Calculated properties

According to HSE06, Al-site Zn complexed with Al-site Ge in aluminum nitride (AlN) (charge -1, spin 1/2, about C1 symmetry, nucleus: Al with 4 N at 1.84 to 1.90 Å, 3.21 Å from the atom with the most spin) (remark: this charge is never the stable one) has a ²⁷Al CQ of -4.39 MHz, a η_EFG of 0.71, a spin density integrated over the atom's Voronoi cell of 0.015 electrons, a PAW-sphere s spin population of the atom of 0.002 electrons, a p-orbital spin population in the atom's PAW sphere of 0.004 electrons and a d-projected spin magnetization within the atom's PAW sphere of 0.002 electrons.